| compound | system | functional | remark | molecular adsorption energy (negative if bound) [eV] |
|---|---|---|---|---|
| amorphous SiO₂ with 4.1×10¹⁴ OH/cm² | tricarbonyl(cycloheptatriene)molybdenum adsorbed on a full inhibitor layer of butylphosphonic acid (bound by BuPO3H2 + OH* → PC4H10O3* + H2O; 3.4 per nm²), 1.45 nm² cell | ωB97M-V//r2SCAN+rVV10 | not checked against measurements; one patch of a glass that a learned potential made; the slab has a lower form | -0.82 |
| clean ruthenium (0001) surface | bis(ethylcyclopentadienyl)ruthenium adsorbed on a full inhibitor layer of pivalic acid (bound by tBuCOOH → C5H9O2* + ½ H2; 3.8 per nm²), 1.57 nm² cell | rev-vdW-DF2//r2SCAN+rVV10 | not checked against measurements | -0.58 |
| amorphous Al₂O₃ with 7.2×10¹⁴ OH/cm² | Mo(CO)6 adsorbed on a full inhibitor layer of pyridine (bound by pyridine → pyridine*; 0.9 per nm²), 1.11 nm² cell | optB88-vdW//r2SCAN+rVV10 | not checked against measurements; one patch of a glass that a learned potential made; the slab has a lower form | -1.03 |
| clean copper (111) surface | tetrakis(dimethylamido)hafnium adsorbed on a full inhibitor layer of benzenethiol (bound by PhSH → C6H5S* + ½ H2; 5.4 per nm²), 1.48 nm² cell | optB88-vdW//r2SCAN+rVV10 | not checked against measurements | -0.89 |
| amorphous Si3N4 with 4.3 NH2 and 4.3 NH per nm² | bis(2,4-dimethylpentadienyl)ruthenium adsorbed, 1.16 nm² cell | rev-vdW-DF2//r2SCAN+rVV10 | not checked against measurements; one patch of a glass that a learned potential made; the slab has a lower form | -0.74 |
| bare TiN(100) | tetrakis(dimethylamido)zirconium adsorbed, 1.16 nm² cell | r2SCAN+rVV10 | not checked against measurements | -3.19 |
| amorphous HfO2 with 6.7 OH per nm² | tetrakis(dimethylamido)hafnium adsorbed on a full inhibitor layer of acetylacetone (enol) (bound by Hacac + OH* → C5H7O2* + H2O; 3.3 per nm²), less one molecule per cell,, 1.19 nm² cell | r2SCAN+rVV10 | not checked against measurements; one patch of a glass that a learned potential made | -0.76 |
| clean molybdenum (110) surface | bis(ethylcyclopentadienyl)ruthenium adsorbed on a full inhibitor layer of acetic acid (bound by AcOH → C2H3O* + O* + ½ H2; 3.9 per nm²), 1.54 nm² cell | optB88-vdW//r2SCAN+rVV10 | not checked against measurements | -1.19 |